Relaxed structures from a DFT study of O on C's site at the C core of the basal 90° Shockley partial in SiC (P63mc)

They can include metastable forms and reference structures, such as a clean host or a free molecule. Learned potentials proposed many of the starting structures, and made any amorphous part.

The defect in the dipole's cell (C447OSi448, charge +2), relaxed in r2SCAN:
896
Lattice="19.5304 -20.1947 -1.4829 17.7455 20.1947 1.5496 0 0 12.3107" pbc="T T T"
C 7.01 -2.975 -0.084
Si 5.327 -2.259 -0.107
C 19.104 -17.97 -0.041
Si 20.896 -17.344 -0.042
C 20.982 -15.451 -0.018
C 15.688 -15.425 -0.018
Si 17.459 -14.801 -0.014
Si 22.767 -14.823 -0.012
C 17.498 -12.908 0.009
C 22.812 -12.921 0.016
Si 15.734 -12.276 0.012
Si 21.036 -12.284 0.016
Si 26.382 -12.31 0.039
C 10.428 -10.413 0.025
C 15.735 -10.396 0.033
C 21.051 -10.391 0.037
C 26.399 -10.399 0.047
Si 13.962 -9.78 0.034
Si 19.27 -9.76 0.04
Si 24.616 -9.745 0.046
C 8.648 -7.947 0.007
C 29.972 -7.829 0.049
Si 10.42 -7.357 0.04
C 31.812 -5.319 0.025
Si 6.932 -4.854 -0.031
Si 28.179 -4.575 0.035
C 33.736 -2.813 -0.011
C 28.169 -2.603 0
Si 31.967 -2.15 -0.026
C 13.941 -7.899 0.054
C 19.25 -7.863 0.062
C 24.616 -7.832 0.063
Si 15.697 -7.261 0.063
Si 21.022 -7.23 0.067
Si 26.398 -7.176 0.065
C 10.413 -5.501 0.067
C 15.646 -5.375 0.09
C 20.968 -5.339 0.09
C 26.384 -5.257 0.08
Si 12.141 -4.822 0.091
Si 17.395 -4.73 0.095
Si 22.738 -4.693 0.097
C 12.087 -2.926 0.145
C 17.279 -2.835 0.122
C 22.621 -2.799 0.128
Si 15.489 -2.226 0.133
Si 20.796 -2.188 0.124
Si 26.226 -2.075 0.133
C 20.576 -0.304 0.144
Si 18.774 0.321 0.136
Si 10.33 -2.398 0.17
C 15.254 -0.335 0.165
Si 13.437 0.263 0.208
Si 24.048 0.37 0.198
C 25.842 -0.22 0.303
C 9.898 -0.509 0.498
C 8.31 -0.542 1.095
C 29.621 -0.196 1.3
C 4.437 -2.874 1.445
Si 7.885 -2.393 1.44
Si 2.71 -2.216 1.446
C 2.934 -0.317 1.403
Si 4.755 0.29 1.357
Si 31.411 0.386 1.421
C 4.945 2.184 1.418
Si 6.765 2.783 1.429
Si 18.242 -17.332 1.5
C 23.655 -15.471 1.521
C 18.327 -15.441 1.521
Si 14.831 -14.777 1.525
Si 20.105 -14.81 1.525
C 14.856 -12.893 1.547
C 20.149 -12.913 1.55
Si 7.767 -7.351 1.539
C 7.78 -5.489 1.522
C 30.999 -2.76 1.526
Si 34.668 -2.186 1.521
Si 29.209 -2.051 1.498
C 34.881 -0.292 1.483
Si 36.682 0.333 1.494
C 31.586 2.274 1.495
Si 33.359 2.882 1.507
Si 28.166 3.021 1.524
C 6.814 4.677 1.482
C 28.178 4.869 1.54
Si 29.947 5.451 1.537
C 12.204 9.771 1.548
Si 10.429 10.439 1.54
C 15.799 12.307 1.528
C 21.099 12.284 1.533
Si 17.584 12.931 1.526
Si 22.871 12.886 1.535
Si 12.242 12.975 1.526
C 17.644 14.824 1.503
C 22.908 14.766 1.51
Si 14.099 15.485 1.5
Si 19.433 15.451 1.498
C 19.555 17.349 1.465
Si 17.809 17.994 1.465
C 25.486 -12.947 1.569
Si 13.09 -12.272 1.55
Si 18.379 -12.282 1.552
Si 23.705 -12.291 1.561
C 13.087 -10.404 1.569
C 18.387 -10.394 1.574
C 23.724 -10.39 1.58
Si 11.312 -9.807 1.567
Si 16.612 -9.766 1.576
Si 21.939 -9.753 1.581
Si 27.29 -9.746 1.59
C 11.302 -7.941 1.579
C 16.588 -7.875 1.599
C 21.928 -7.851 1.602
C 27.296 -7.821 1.599
Si 13.055 -7.301 1.595
Si 18.352 -7.244 1.604
Si 23.706 -7.209 1.606
Si 29.079 -7.17 1.587
C 13.021 -5.422 1.625
C 18.296 -5.355 1.629
C 23.665 -5.311 1.628
C 29.093 -5.238 1.575
Si 9.542 -4.917 1.604
Si 14.758 -4.759 1.635
Si 20.056 -4.715 1.634
Si 30.924 -4.66 1.561
Si 25.445 -4.645 1.631
C 26.43 2.39 1.639
Si 17.711 2.837 1.647
Si 22.989 2.877 1.648
C 12.211 4.632 1.61
C 17.614 4.724 1.615
C 22.92 4.761 1.612
Si 8.603 5.291 1.558
Si 14.032 5.326 1.608
Si 19.383 5.366 1.61
Si 24.664 5.432 1.597
C 8.635 7.209 1.55
C 13.984 7.227 1.58
C 19.338 7.257 1.585
C 24.642 7.303 1.578
C 29.953 7.321 1.558
Si 12.203 7.864 1.57
Si 17.56 7.881 1.58
Si 22.869 7.895 1.58
Si 28.179 7.922 1.563
C 17.549 9.769 1.557
C 22.856 9.768 1.563
Si 15.777 10.407 1.55
Si 21.089 10.397 1.556
Si 26.397 10.381 1.567
C 9.558 -3.074 1.671
C 14.659 -2.861 1.672
C 19.935 -2.821 1.66
C 25.351 -2.746 1.669
Si 12.882 -2.282 1.695
Si 18.131 -2.205 1.662
Si 23.488 -2.157 1.671
C 17.921 -0.317 1.677
C 23.219 -0.279 1.724
Si 16.117 0.304 1.693
Si 21.421 0.338 1.687
C 15.94 2.198 1.661
C 21.249 2.229 1.651
Si 12.414 2.771 1.7
C 12.591 -0.378 1.791
Si 26.623 0.545 1.884
O 10.69 1.985 1.908
Si 10.76 0.085 1.966
Si 7.485 0.19 2.736
Si 28.833 0.548 2.804
C 5.624 -0.359 2.866
C 7.733 2.094 2.925
C 19.104 -17.97 3.035
Si 20.897 -17.344 3.033
Si 6.933 -4.855 3.046
C 7.013 -2.975 2.993
Si 5.33 -2.258 2.971
C 32.238 -0.264 2.974
Si 2.071 0.321 2.952
Si 34.035 0.349 3.017
C 2.244 2.213 2.973
C 34.205 2.239 3.043
C 29.008 2.395 3.041
Si 4.051 2.829 2.966
Si 30.766 2.943 3.042
Si 5.918 5.339 3.026
C 14.975 14.839 3.042
C 20.289 14.808 3.042
Si 22.068 15.42 3.04
Si 16.777 15.465 3.038
C 16.896 17.362 3.01
C 20.982 -15.451 3.059
C 15.688 -15.425 3.059
Si 17.459 -14.801 3.064
Si 22.768 -14.823 3.064
C 17.498 -12.908 3.087
C 22.812 -12.921 3.093
Si 15.734 -12.276 3.09
Si 21.036 -12.284 3.093
Si 26.386 -12.313 3.114
C 10.428 -10.413 3.103
C 15.735 -10.396 3.111
C 21.051 -10.391 3.115
C 26.4 -10.4 3.124
Si 13.962 -9.78 3.112
Si 19.27 -9.76 3.117
Si 24.617 -9.746 3.123
C 8.648 -7.948 3.084
C 13.941 -7.899 3.132
C 19.25 -7.863 3.14
C 24.616 -7.832 3.141
C 29.972 -7.828 3.126
Si 10.419 -7.358 3.118
Si 15.697 -7.262 3.141
Si 21.022 -7.23 3.144
Si 26.398 -7.176 3.142
C 10.412 -5.502 3.143
C 31.813 -5.319 3.102
Si 28.179 -4.575 3.112
C 33.736 -2.813 3.066
C 28.169 -2.603 3.077
Si 31.967 -2.15 3.051
C 9.547 4.584 3.088
C 25.545 4.833 3.137
C 30.811 4.817 3.07
Si 11.328 5.297 3.144
Si 16.718 5.356 3.149
Si 22.033 5.382 3.147
Si 27.3 5.467 3.09
C 11.31 7.209 3.109
C 16.67 7.25 3.122
C 21.995 7.268 3.123
C 27.294 7.328 3.1
Si 9.531 7.867 3.089
Si 14.886 7.872 3.117
Si 20.221 7.884 3.12
Si 25.52 7.913 3.113
C 9.536 9.782 3.078
C 14.88 9.767 3.091
C 20.207 9.768 3.099
C 25.511 9.776 3.107
Si 13.105 10.416 3.085
Si 18.439 10.404 3.092
Si 23.738 10.386 3.099
C 13.126 12.325 3.067
C 18.457 12.299 3.068
C 23.739 12.262 3.079
Si 14.92 12.944 3.063
Si 20.233 12.917 3.067
C 15.646 -5.376 3.169
C 20.968 -5.339 3.168
C 26.384 -5.257 3.157
Si 12.143 -4.829 3.17
Si 17.396 -4.731 3.174
Si 22.738 -4.693 3.174
C 12.089 -2.937 3.221
C 17.281 -2.836 3.2
C 22.621 -2.799 3.205
Si 10.327 -2.43 3.243
Si 15.492 -2.227 3.214
Si 20.796 -2.188 3.201
Si 26.225 -2.075 3.211
C 15.264 -0.337 3.244
C 20.577 -0.304 3.222
Si 18.776 0.321 3.215
C 13.269 2.162 3.231
C 18.606 2.214 3.19
C 23.866 2.26 3.193
Si 9.55 2.68 3.205
Si 15.052 2.82 3.204
Si 20.362 2.851 3.185
Si 25.57 2.971 3.176
C 14.936 4.706 3.155
C 20.275 4.737 3.154
Si 13.457 0.265 3.308
Si 24.048 0.37 3.276
C 25.842 -0.22 3.38
C 9.9 -0.564 3.551
C 8.317 -0.556 4.169
C 29.621 -0.195 4.378
Si 4.757 0.289 4.434
C 4.438 -2.874 4.522
Si 7.888 -2.395 4.52
Si 2.711 -2.215 4.524
C 2.935 -0.317 4.481
Si 31.411 0.386 4.499
C 4.952 2.182 4.488
Si 6.784 2.771 4.504
C 19.555 17.35 4.543
Si 17.809 17.995 4.543
C 18.009 19.891 4.514
Si 18.242 -17.333 4.577
C 23.656 -15.471 4.596
C 18.326 -15.441 4.598
Si 14.831 -14.777 4.602
Si 20.104 -14.811 4.601
C 14.856 -12.893 4.625
C 20.149 -12.913 4.627
C 25.487 -12.945 4.644
Si 13.09 -12.272 4.628
Si 18.379 -12.282 4.63
Si 23.707 -12.291 4.637
C 13.087 -10.404 4.646
Si 11.312 -9.807 4.645
Si 7.766 -7.351 4.617
C 7.78 -5.491 4.6
Si 30.924 -4.66 4.638
C 30.999 -2.76 4.604
Si 34.669 -2.186 4.598
Si 29.209 -2.051 4.576
C 34.881 -0.292 4.561
Si 36.682 0.333 4.571
C 31.586 2.274 4.572
Si 33.358 2.882 4.584
Si 28.166 3.021 4.602
C 6.824 4.673 4.555
C 28.178 4.87 4.618
Si 8.624 5.28 4.63
Si 29.947 5.451 4.615
C 8.639 7.206 4.62
C 29.953 7.321 4.636
Si 12.207 7.866 4.648
Si 28.179 7.922 4.64
C 12.205 9.774 4.625
C 17.55 9.77 4.634
C 22.856 9.768 4.641
Si 10.429 10.44 4.617
Si 15.777 10.407 4.627
Si 21.089 10.397 4.634
Si 26.397 10.38 4.644
C 15.799 12.307 4.605
C 21.099 12.284 4.611
Si 17.584 12.931 4.603
Si 22.871 12.886 4.612
Si 12.242 12.975 4.603
C 17.644 14.824 4.58
C 22.908 14.766 4.588
Si 14.099 15.485 4.578
Si 19.433 15.451 4.576
C 18.387 -10.394 4.652
C 23.724 -10.389 4.657
Si 16.612 -9.766 4.654
Si 21.939 -9.753 4.658
Si 27.289 -9.744 4.667
C 11.301 -7.942 4.657
C 16.588 -7.875 4.677
C 21.928 -7.851 4.679
C 27.296 -7.82 4.676
Si 13.055 -7.302 4.674
Si 18.352 -7.244 4.682
Si 23.706 -7.208 4.684
Si 29.079 -7.169 4.664
C 13.021 -5.425 4.704
C 18.296 -5.355 4.707
C 23.665 -5.311 4.706
C 29.093 -5.237 4.652
Si 9.542 -4.921 4.685
Si 14.756 -4.758 4.713
Si 20.056 -4.715 4.712
Si 25.445 -4.645 4.708
C 14.655 -2.861 4.748
C 19.936 -2.821 4.738
C 25.351 -2.746 4.747
Si 18.132 -2.205 4.741
Si 23.488 -2.157 4.749
C 10.52 2.079 4.736
C 15.946 2.199 4.744
C 21.249 2.229 4.729
C 26.43 2.39 4.717
Si 17.713 2.838 4.728
Si 22.989 2.877 4.726
C 12.241 4.669 4.687
C 17.615 4.725 4.693
C 22.92 4.761 4.69
Si 14.029 5.335 4.689
Si 19.384 5.366 4.688
Si 24.664 5.432 4.675
C 13.991 7.237 4.658
C 19.339 7.258 4.662
C 24.642 7.303 4.656
Si 17.561 7.881 4.658
Si 22.869 7.895 4.658
C 9.558 -3.082 4.752
Si 12.876 -2.271 4.773
C 17.924 -0.318 4.756
C 23.219 -0.279 4.802
Si 16.12 0.305 4.775
Si 21.421 0.338 4.765
Si 12.322 2.775 4.752
C 12.583 -0.379 4.859
Si 10.72 0.174 5.001
Si 26.623 0.545 4.962
Si 7.487 0.202 5.822
C 5.623 -0.359 5.944
Si 28.833 0.548 5.882
Si 5.331 -2.257 6.049
Si 2.071 0.32 6.028
C 7.689 2.105 6.031
C 2.244 2.213 6.047
Si 4.052 2.829 6.039
C 19.103 -17.97 6.112
Si 20.895 -17.344 6.108
C 20.981 -15.451 6.135
C 15.688 -15.425 6.137
Si 17.459 -14.801 6.141
Si 22.766 -14.823 6.138
Si 6.933 -4.855 6.124
C 7.013 -2.976 6.071
C 33.736 -2.813 6.144
Si 31.967 -2.15 6.129
C 32.238 -0.264 6.051
Si 34.035 0.349 6.095
C 34.205 2.239 6.12
C 29.008 2.395 6.119
Si 30.766 2.943 6.119
C 30.811 4.817 6.148
Si 5.922 5.338 6.098
C 13.126 12.326 6.145
C 18.457 12.299 6.146
Si 14.92 12.944 6.141
Si 20.233 12.918 6.145
C 14.976 14.839 6.12
C 20.289 14.808 6.12
Si 22.068 15.42 6.117
Si 16.777 15.465 6.115
C 16.896 17.363 6.088
C 17.498 -12.908 6.165
C 22.812 -12.92 6.169
Si 15.734 -12.277 6.168
Si 21.036 -12.284 6.17
Si 26.382 -12.305 6.191
C 10.428 -10.413 6.18
C 15.735 -10.396 6.188
C 21.051 -10.39 6.192
C 26.397 -10.395 6.202
Si 13.962 -9.78 6.19
Si 19.27 -9.76 6.195
Si 24.615 -9.743 6.2
C 8.647 -7.948 6.162
C 13.941 -7.9 6.21
C 19.25 -7.863 6.217
C 24.615 -7.83 6.219
C 29.972 -7.827 6.204
Si 10.42 -7.358 6.196
Si 15.697 -7.262 6.219
Si 21.022 -7.23 6.222
Si 26.398 -7.175 6.219
C 10.412 -5.504 6.222
C 15.645 -5.375 6.247
C 20.968 -5.339 6.246
C 26.384 -5.257 6.235
C 31.813 -5.319 6.18
Si 12.141 -4.824 6.247
Si 28.179 -4.574 6.19
C 28.169 -2.603 6.155
Si 9.538 2.697 6.221
C 9.529 4.624 6.187
C 14.937 4.708 6.232
C 20.275 4.738 6.232
C 25.545 4.833 6.215
Si 11.323 5.303 6.213
Si 16.716 5.355 6.227
Si 22.032 5.382 6.225
Si 27.3 5.467 6.168
C 11.31 7.218 6.187
C 16.671 7.251 6.2
C 21.995 7.268 6.201
C 27.294 7.328 6.178
Si 9.532 7.868 6.164
Si 14.888 7.875 6.194
Si 20.221 7.884 6.198
Si 25.519 7.913 6.191
C 9.535 9.785 6.155
C 14.881 9.771 6.17
C 20.207 9.768 6.176
C 25.511 9.776 6.184
Si 13.106 10.418 6.162
Si 18.439 10.404 6.17
Si 23.738 10.386 6.177
C 23.739 12.261 6.157
Si 17.395 -4.73 6.251
Si 22.738 -4.692 6.252
C 12.086 -2.934 6.298
C 17.279 -2.836 6.277
C 22.621 -2.799 6.283
Si 10.325 -2.414 6.323
Si 15.488 -2.224 6.29
Si 20.796 -2.188 6.28
Si 26.225 -2.075 6.288
C 15.258 -0.335 6.319
C 20.577 -0.304 6.3
Si 18.776 0.322 6.293
C 13.25 2.168 6.293
C 18.607 2.214 6.27
C 23.866 2.26 6.271
Si 15.03 2.819 6.275
Si 20.362 2.852 6.263
Si 25.57 2.971 6.254
Si 13.439 0.274 6.372
Si 24.048 0.37 6.354
C 25.842 -0.22 6.458
C 9.899 -0.573 6.62
C 8.313 -0.556 7.253
C 29.621 -0.195 7.456
Si 4.753 0.291 7.51
C 4.438 -2.875 7.599
Si 7.888 -2.394 7.598
Si 2.71 -2.216 7.601
C 2.932 -0.318 7.558
C 34.881 -0.292 7.638
Si 36.681 0.332 7.648
Si 31.411 0.386 7.576
C 4.934 2.184 7.57
Si 6.76 2.774 7.569
C 6.814 4.679 7.634
C 19.555 17.349 7.62
Si 17.809 17.995 7.62
C 18.008 19.891 7.592
Si 18.242 -17.333 7.655
C 23.649 -15.47 7.673
C 18.327 -15.442 7.676
Si 14.831 -14.777 7.68
Si 20.105 -14.811 7.679
C 14.856 -12.893 7.703
C 20.15 -12.913 7.705
C 25.483 -12.94 7.721
Si 13.09 -12.272 7.706
Si 18.379 -12.282 7.707
Si 23.703 -12.288 7.714
C 13.087 -10.404 7.724
C 18.387 -10.394 7.729
C 23.723 -10.387 7.735
Si 11.312 -9.806 7.723
Si 16.612 -9.766 7.732
Si 21.938 -9.752 7.736
Si 27.288 -9.741 7.744
C 11.301 -7.941 7.736
Si 7.766 -7.351 7.694
Si 29.079 -7.169 7.742
C 7.78 -5.491 7.678
C 29.093 -5.237 7.73
Si 30.924 -4.66 7.716
C 30.999 -2.76 7.682
Si 34.668 -2.186 7.676
Si 29.209 -2.051 7.653
C 31.586 2.274 7.65
Si 33.359 2.882 7.662
Si 28.166 3.021 7.68
C 28.178 4.869 7.695
Si 8.614 5.302 7.694
Si 29.947 5.451 7.692
C 8.633 7.223 7.701
C 13.991 7.239 7.735
C 19.338 7.258 7.74
C 24.642 7.303 7.734
C 29.953 7.321 7.714
Si 12.207 7.869 7.723
Si 17.561 7.881 7.736
Si 22.869 7.895 7.736
Si 28.179 7.922 7.718
C 12.205 9.776 7.704
C 17.549 9.77 7.713
C 22.856 9.768 7.719
Si 10.429 10.442 7.694
Si 15.777 10.408 7.706
Si 21.089 10.397 7.712
Si 26.397 10.38 7.722
C 15.799 12.308 7.684
C 21.099 12.284 7.688
Si 17.584 12.931 7.681
Si 22.871 12.886 7.69
Si 12.242 12.975 7.681
C 17.644 14.824 7.658
C 22.908 14.765 7.665
Si 14.099 15.485 7.655
Si 19.433 15.451 7.653
C 16.588 -7.875 7.754
C 21.927 -7.85 7.757
C 27.295 -7.819 7.754
Si 13.054 -7.3 7.752
Si 18.352 -7.244 7.76
Si 23.705 -7.207 7.761
C 13.02 -5.423 7.782
C 18.295 -5.355 7.785
C 23.665 -5.31 7.784
Si 9.542 -4.918 7.763
Si 14.755 -4.756 7.79
Si 20.055 -4.714 7.79
Si 25.445 -4.645 7.786
C 9.557 -3.083 7.831
C 14.653 -2.859 7.826
C 19.935 -2.821 7.815
C 25.351 -2.746 7.825
Si 12.873 -2.265 7.847
Si 18.13 -2.204 7.818
Si 23.488 -2.156 7.827
C 17.921 -0.317 7.833
Si 16.113 0.306 7.849
Si 21.421 0.338 7.843
C 10.514 2.083 7.803
C 15.938 2.2 7.818
C 21.248 2.229 7.807
C 26.43 2.39 7.795
Si 12.312 2.775 7.814
Si 17.706 2.838 7.804
Si 22.989 2.877 7.804
C 12.236 4.672 7.762
C 17.614 4.725 7.771
C 22.92 4.762 7.768
Si 14.026 5.336 7.762
Si 19.383 5.366 7.766
Si 24.664 5.432 7.753
C 12.578 -0.376 7.933
C 23.219 -0.279 7.879
Si 26.623 0.545 8.04
Si 10.712 0.179 8.06
Si 7.482 0.201 8.893
C 5.62 -0.358 9.021
Si 28.833 0.548 8.959
C 7.012 -2.975 9.149
Si 5.329 -2.257 9.126
C 32.238 -0.264 9.129
Si 2.067 0.32 9.105
C 7.671 2.109 9.102
C 2.235 2.213 9.126
Si 4.036 2.83 9.111
C 19.103 -17.97 9.192
Si 20.895 -17.344 9.19
C 20.981 -15.451 9.214
C 15.688 -15.425 9.214
Si 17.46 -14.801 9.219
Si 22.766 -14.823 9.219
C 17.498 -12.908 9.242
C 22.812 -12.92 9.248
Si 15.734 -12.276 9.245
Si 21.036 -12.284 9.248
C 8.648 -7.947 9.24
Si 6.933 -4.854 9.201
C 33.736 -2.813 9.221
C 28.169 -2.603 9.233
Si 31.967 -2.15 9.207
Si 34.035 0.348 9.172
C 34.206 2.239 9.198
C 29.008 2.395 9.196
Si 9.51 2.714 9.235
Si 30.767 2.943 9.197
C 30.811 4.817 9.225
Si 5.909 5.346 9.166
Si 27.3 5.467 9.246
Si 9.53 7.878 9.237
C 9.535 9.79 9.233
C 14.881 9.77 9.248
Si 13.105 10.417 9.24
Si 18.439 10.404 9.248
C 13.125 12.326 9.223
C 18.457 12.299 9.224
C 23.739 12.261 9.235
Si 14.92 12.944 9.219
Si 20.233 12.917 9.223
C 14.975 14.839 9.198
C 20.289 14.808 9.198
Si 22.068 15.42 9.195
Si 16.777 15.465 9.193
C 16.896 17.362 9.165
Si 26.374 -12.301 9.27
C 10.428 -10.413 9.258
C 15.735 -10.396 9.266
C 21.051 -10.39 9.27
C 26.396 -10.393 9.28
Si 13.962 -9.78 9.267
Si 19.27 -9.76 9.273
Si 24.614 -9.742 9.278
C 13.941 -7.899 9.288
C 19.25 -7.863 9.295
C 24.615 -7.83 9.296
C 29.972 -7.828 9.282
Si 10.419 -7.356 9.275
Si 15.697 -7.261 9.297
Si 21.021 -7.23 9.3
Si 26.398 -7.175 9.297
C 10.412 -5.5 9.302
C 15.645 -5.374 9.324
C 20.968 -5.339 9.323
C 26.383 -5.257 9.313
C 31.812 -5.319 9.258
Si 12.141 -4.822 9.324
Si 17.394 -4.73 9.328
Si 22.738 -4.692 9.33
Si 28.179 -4.575 9.268
C 18.603 2.214 9.347
C 23.866 2.26 9.349
Si 15.024 2.82 9.349
Si 20.359 2.851 9.341
Si 25.57 2.971 9.332
C 9.517 4.636 9.257
C 14.934 4.708 9.309
C 20.274 4.737 9.31
C 25.545 4.833 9.292
Si 11.32 5.307 9.281
Si 16.714 5.355 9.304
Si 22.032 5.382 9.303
C 11.307 7.22 9.264
C 16.67 7.251 9.278
C 21.995 7.268 9.279
C 27.294 7.328 9.255
Si 14.887 7.875 9.27
Si 20.221 7.884 9.276
Si 25.52 7.913 9.269
C 20.206 9.768 9.254
C 25.511 9.776 9.262
Si 23.738 10.386 9.255
C 12.085 -2.931 9.376
C 17.278 -2.835 9.355
C 22.621 -2.799 9.361
Si 10.324 -2.408 9.397
Si 15.486 -2.223 9.366
Si 20.795 -2.188 9.357
Si 26.226 -2.075 9.366
C 15.253 -0.334 9.397
C 20.576 -0.304 9.378
Si 13.433 0.277 9.443
Si 18.773 0.321 9.37
Si 24.048 0.37 9.432
C 13.24 2.171 9.372
C 25.842 -0.22 9.536
C 9.897 -0.566 9.701
C 8.31 -0.551 10.33
C 29.621 -0.195 10.533
C 2.93 -0.318 10.636
Si 4.748 0.287 10.585
C 4.919 2.183 10.645
Si 6.72 2.783 10.614
Si 18.242 -17.333 10.734
C 4.436 -2.874 10.677
Si 7.886 -2.394 10.675
Si 2.709 -2.216 10.678
Si 29.209 -2.051 10.731
C 34.881 -0.292 10.716
Si 36.681 0.332 10.727
Si 31.411 0.386 10.654
C 31.586 2.274 10.728
Si 33.359 2.882 10.74
C 6.803 4.684 10.706
Si 8.587 5.331 10.741
C 17.644 14.824 10.736
C 22.908 14.766 10.743
Si 14.099 15.485 10.733
Si 19.433 15.45 10.731
C 19.554 17.349 10.697
Si 17.808 17.994 10.698
C 18.007 19.891 10.67
C 23.652 -15.47 10.754
C 18.327 -15.441 10.754
Si 14.831 -14.777 10.758
Si 20.105 -14.811 10.758
C 14.856 -12.893 10.78
C 20.149 -12.913 10.783
C 25.485 -12.943 10.802
Si 13.09 -12.272 10.783
Si 18.379 -12.282 10.785
Si 23.704 -12.29 10.794
C 13.087 -10.404 10.802
C 18.387 -10.394 10.807
C 23.723 -10.388 10.813
Si 11.312 -9.806 10.8
Si 16.612 -9.766 10.809
Si 21.938 -9.752 10.814
Si 27.288 -9.744 10.823
C 11.302 -7.941 10.813
C 16.588 -7.875 10.832
C 21.927 -7.85 10.835
C 27.296 -7.821 10.832
Si 7.767 -7.349 10.772
Si 13.054 -7.3 10.829
Si 18.352 -7.244 10.837
Si 23.705 -7.208 10.839
Si 29.079 -7.169 10.82
C 7.782 -5.487 10.756
C 29.093 -5.238 10.808
Si 9.543 -4.912 10.843
Si 30.924 -4.66 10.794
C 30.999 -2.76 10.759
Si 34.668 -2.186 10.754
Si 28.166 3.021 10.757
C 12.233 4.672 10.837
C 17.612 4.724 10.849
C 22.92 4.761 10.846
C 28.178 4.87 10.773
Si 14.027 5.336 10.837
Si 19.382 5.365 10.844
Si 24.664 5.432 10.83
Si 29.947 5.451 10.77
C 8.629 7.232 10.778
C 13.989 7.236 10.813
C 19.337 7.257 10.818
C 24.642 7.303 10.812
C 29.953 7.321 10.791
Si 12.205 7.866 10.801
Si 17.56 7.88 10.813
Si 22.869 7.895 10.814
Si 28.179 7.922 10.796
C 12.204 9.773 10.783
C 17.549 9.769 10.791
C 22.856 9.768 10.796
Si 10.429 10.441 10.773
Si 15.777 10.407 10.784
Si 21.089 10.397 10.789
Si 26.397 10.381 10.8
C 15.799 12.307 10.762
C 21.099 12.284 10.766
Si 17.584 12.931 10.759
Si 22.871 12.886 10.768
Si 12.241 12.975 10.759
C 13.019 -5.421 10.859
C 18.295 -5.355 10.862
C 23.665 -5.31 10.861
Si 14.755 -4.756 10.868
Si 20.055 -4.714 10.867
Si 25.445 -4.645 10.864
C 9.56 -3.069 10.914
C 14.652 -2.858 10.903
C 19.934 -2.821 10.893
C 25.351 -2.746 10.902
Si 12.873 -2.265 10.922
Si 18.13 -2.204 10.895
Si 23.488 -2.156 10.904
C 17.919 -0.317 10.911
Si 16.111 0.304 10.924
Si 21.421 0.338 10.92
C 10.51 2.088 10.895
C 15.93 2.198 10.896
C 21.249 2.229 10.884
C 26.43 2.39 10.872
Si 12.311 2.784 10.888
Si 17.704 2.837 10.882
Si 22.989 2.877 10.881
C 12.571 -0.371 11.013
C 23.219 -0.279 10.957
Si 10.705 0.181 11.143
Si 26.624 0.545 11.117
Si 7.476 0.185 11.96
Si 28.833 0.548 12.037
Si 9.327 2.84 12.036
C 5.62 -0.358 12.097
C 32.238 -0.264 12.207
Si 2.069 0.32 12.185
C 7.64 2.111 12.161
C 2.241 2.213 12.207
Si 4.044 2.83 12.2
C 16.896 17.362 12.243
Si 34.035 0.349 12.25
C 34.205 2.239 12.276
C 29.008 2.395 12.274
Si 30.767 2.943 12.275
C 9.506 4.645 12.328
C 30.811 4.817 12.303
Si 5.912 5.343 12.254
Si 27.3 5.467 12.323
C 11.306 7.207 12.344
C 27.294 7.328 12.333
Si 9.528 7.869 12.325
Si 14.885 7.872 12.348
Si 25.52 7.913 12.346
C 9.535 9.783 12.313
C 14.88 9.767 12.327
C 20.207 9.768 12.332
C 25.511 9.776 12.34
Si 13.105 10.416 12.318
Si 18.439 10.404 12.325
Si 23.738 10.387 12.332
C 13.126 12.325 12.301
C 18.457 12.299 12.302
C 23.74 12.263 12.312
Si 14.92 12.944 12.297
Si 20.233 12.917 12.3
C 14.975 14.839 12.276
C 20.288 14.808 12.275
Si 22.067 15.42 12.272
Si 16.777 15.464 12.271
C 18.605 2.214 12.423
C 23.866 2.26 12.426
Si 15.032 2.817 12.43
Si 20.361 2.851 12.417
Si 25.57 2.971 12.409
C 14.93 4.702 12.386
C 20.275 4.737 12.387
C 25.545 4.833 12.37
Si 11.326 5.295 12.355
Si 16.715 5.353 12.382
Si 22.032 5.382 12.38
C 16.668 7.249 12.356
C 21.995 7.268 12.356
Si 20.221 7.884 12.353
C 13.218 2.157 12.458
C 18.008 19.891 13.748
